Computed values

trigonal Ba3S2Te (space group P-3m1) by PBEsol -> incompressibility 41 GPa
BaAcGaO4 (space group I4mm) by MACE-MPA-0 (machine-learned potential) -> incompressibility 119 GPa
orthorhombic Au4BaSr (space group Immm) by PBEsol -> incompressibility 56 GPa
BaZnGe3 (space group I4mm) by MACE-MPA-0 (machine-learned potential) -> incompressibility 52 GPa
rhombohedral Cd3STe3Zn (space group R3m) by PBEsol -> incompressibility 46 GPa
cubic CaInLiSc (space group F-43m) by optB88-vdW -> incompressibility 42 GPa
tetragonal CdHfZn (space group I4mm) by PBEsol -> incompressibility 100 GPa
tetragonal Mg5N2Sb2Sr (space group I4/mmm) by PET-OMat-S+D3(BJ) (machine-learned potential) -> incompressibility 76 GPa